Mo (bcc) sigma-5 (310)[001] symmetric tilt boundary containing Re, one solute atom per 0.78 nm²
functional: RPBE
remark: the same calculation in r2SCAN missed its lab check
ΔE$_{seg}$ for the most stable segregation site, bulk Mo substitutional reference (negative = attractive): -0.17 eV

reaction Ir(MeCp)(cod)* → Ir(cyclo[CCH2CH2CHCHCH2CH2CH])(MeCp)* + H* on Ir(111), cod: 1,5-cyclooctadiene
functional: harmonic transition-state theory on RPBE//rev-vdW-DF2
remark: no saddle was found on the path; the reactant is unbound in this method, so this means little
log10(k$_{1}$/s⁻¹), forward step, T = 200 °C: -3.4
log10(k$_{1}$/s⁻¹), forward step, T = 300 °C: -0.6
log10(k$_{1}$/s⁻¹), forward step, T = 400 °C: 1.3

Lu-doped tetragonal (P42/nmc) HfO$_{2}$ with Lu on 18.8% of cation sites and compensating vacancies on 4.69% of O sites, stress-free, one quasi-random Hf26Lu6O61 cell
functional: r2SCAN+rVV10
remark: the tetragonal cell is distorted, and is tetragonal only on average; nearer to cubic than to tetragonal
density (ρ): 10.440 g cm⁻³
effective polar phonon frequency: 257 cm⁻¹

Fe-doped tetragonal (P42/nmc) HfO$_{2}$ with Fe on 6.25% of cation sites and compensating vacancies on 1.56% of O sites, stress-free, one quasi-random Hf30Fe2O63 cell
functional: r2SCAN+rVV10
remark: the tetragonal cell is distorted, and is tetragonal only on average
effective coordination number (ECN) of Fe: 4.2
mean interatomic distance from Fe to its bonded neighbors: 1.931 Å
effective coordination number (ECN) of Hf: 6.7
mean interatomic distance from Hf to its bonded neighbors: 2.132 Å
effective coordination number (ECN) of O: 3.3
mean interatomic distance from O to its bonded neighbors: 2.120 Å